Calculated properties

| Crystal | Symmetry | System | Method | Remark | Result |
|---|---|---|---|---|---|
| amorphous InGaZnO4 of low density (5.53 g/cm³) | - | In atom (bonded to 5 O; to 6 O without the defect; 2.67 Å from the defect) at an O vacancy (charge +2; the missing O was bonded to 2 In, 1 Ga and 1 Zn; nearest metals Ga at 2.0 Å, Zn at 2.0 Å, In at 2.2 Å, In at 2.7 Å and In at 2.8 Å) | LAK on r2SCAN geometries | such values missed their lab check, which had only other elements; a learned potential made the glass | quadrupole coupling C_Q of ¹¹⁵In 141 MHz |
| the (43-74) twin boundary in WC-type TaN | - | - | RPBE | not checked against measurements; a lower structure may exist | grain boundary energy 2.834 J/m² |
| Ti₄O₇ (tetratitanium heptoxide) | P1̄, #2 | - | RPBE//rev-vdW-DF2 | not checked against measurements; open d shells are described poorly without a U | harmonic enthalpy of formation at 298 K (from solid Ti and O2 gas at 1 bar) -2.770 eV/atom |
| gas-phase reaction e + InH₂(OH₂) → H₂O⁺ + InH₂ + 2e | - | - | r2SCAN-D4//ωB97X-D3(BJ) | not checked against measurements | thermochemical threshold energy at 0 K 12.74 eV |
| NH₃ on fluorinated wurtzite ZnO(0001) (5.6 bridging F/nm²) | - | 0.92 intact molecules per nm² | rev-vdW-DF2//r2SCAN+rVV10 | not checked against measurements; the slab has an unscreened polarization field; a bond of the surface opens | adsorption energy (negative if bound) -1.27 eV |
| amorphous SiO2 with one OH group to six Si (modelled as Si36O75H6) | - | reaction Si-OH + HF → Si-F + H2O of one molecule with one Si-OH bond, at one 1.61 Å bond picked as typical, with the attacked Si bonded to 4 O, and the leaving O to 1 H and 1 Si at an angle of 119° to the bond | PBE0-D3(BJ) on r2SCAN+rVV10 geometries | the glass is a bond-switching model | theoretical gap of the cell at Γ (before the molecule comes) 8.08 eV; theoretical gap of the cell at Γ (with the molecule beside it, before it reacts) 8.09 eV; theoretical gap of the cell at Γ (in the product) 8.06 eV |
| amorphous In-Ga-Zn oxide (In:Ga:Zn = 1:3:2) | - | Ga atom (bonded to 5 O; 3.51 Å from the defect) at interstitial H (charge -1; as H on metal; nearest metals In at 1.8 Å, Ga at 2.7 Å, Ga at 2.7 Å, Zn at 2.8 Å and Zn at 2.9 Å) | LAK on r2SCAN geometries | such values missed their lab check; a learned potential made the glass; usually not the lowest form at this charge | quadrupole coupling C_Q of ⁷¹Ga -15.6 MHz |
| gas-phase dissociation HfEtCl3 → HfCl3 + C2H5 | - | - | ωB97M-V//ωB97X-D3(BJ) | not checked against measurements | bond dissociation energy at 0 K 3.20 eV |
| clean Rh(111) surface | - | surface Rh atom (bonded to 9 Rh, and to Cl of the adsorbate; 0.1 Å above the adsorbate-free surface's top heavy atom; one of 3 alike) beside intact adsorbed BCl3, surface concentration Γ = 1.01 nm⁻² | r2SCAN+rVV10 | at best metastable, as a reacted form is lower | shortest bond length Rh-Rh 2.67 Å; longest bond length Rh-Rh 2.74 Å; bond length Rh-Cl (to the adsorbate) 2.54 Å |
| an O vacancy near the interface of SiO2 on 4H-SiC(11-20) | - | 3.9 Å into the amorphous SiO2 from interface 1, at a site bonded to 2 Si | HSE06 hybrid DFT | one site in one model; one charge is only metastable; this method missed its lab check | transition level above valence band of 4H-SiC (+1/0) -1.45 eV; transition level below conduction band of 4H-SiC (+1/0) 4.59 eV; transition level above valence band of amorphous SiO2 (+1/0) 0.87 eV; transition level below conduction band of amorphous SiO2 (+1/0) 6.61 eV |
| MgO (magnesia) | - | antimony at the magnesium position (Sb_Mg), +1 charge state, excluding phonon scattering by free carriers | r2SCAN + T-matrix and Boltzmann transport | this method missed its lab check on dopants that give free carriers; the defect's scattering is probably a little low | threshold defect concentration (lowering the lattice thermal conductivity at 300 K by 10%) 1.7e+19 cm⁻³; threshold defect concentration (lowering the lattice thermal conductivity at 300 K by 50%) 2.5e+20 cm⁻³ |
| amorphous Ga-Zn oxide (Ga:Zn = 1:5) | - | Zn atom (bonded to 4 O; 2.81 Å from the defect) at an O vacancy holding one H (charge +1; as H on metal; the missing O was bonded to 1 Ga and 2 Zn; nearest metals Ga at 1.9 Å, Zn at 2.0 Å, Zn at 2.6 Å, Zn at 2.8 Å and Zn at 2.9 Å) | LAK on r2SCAN geometries | such values missed their lab check; a learned potential made the glass; includes a lasting rearrangement of the glass | quadrupole coupling C_Q of ⁶⁷Zn 13.5 MHz |